First-principles data

With GGA-PBEsol, we obtain for delafossite PtCoO₂ (shear strain of +0.75% between the [0001] and [11-20] directions) a near-Fermi-level density of states (DOS, window half-width ≈ 0.2 eV) of 0.176 states/eV per atom, a Fermi-surface average of v_F of 6.272 10⁵ m/s, a direction-averaged ω_p of 4.585 eV, a (ρλ)_avg over directions of 21.54 10⁻¹⁶ Ω m², a strain energy of 0.150 meV atom⁻¹ and a tangential stress of 0.634 GPa.
With r2SCAN+rVV10, we obtain for Ni₃Sn (space group P6₃/mmc) a near-Fermi-level density of states (DOS, window half-width ≈ 0.2 eV) of 0.558 states/eV per atom.